Ga6NAs4Sb [Cm], neutral As vacancy (site 2 of 4), 36-atom cell, from the pure elements by vdW-DF3-opt2 (remark: doubtful: it includes the strain energy of another functional's geometry) => E<sub>f</sub> 1.21 eV
potassium mercury chloride (K<sub>2</sub>HgCl<sub>4</sub>) [C2/m], (001) face, 6.9 Å thick film by HSEsol => calculated E<sub>g</sub> (direct) 4.465 eV
ordered Ta<sub>0.5</sub>Nb<sub>0.5</sub>W [P4/mmm] by r2SCAN+SOC => mean atomic volume 16.8 Å³/atom
cobalt silicide (Co<sub>3</sub>Si) [I4/mmm], (100) face, 5.3 Å thick film by r2SCAN meta-GGA => net spin moment 1.17 Bohr magnetons per atom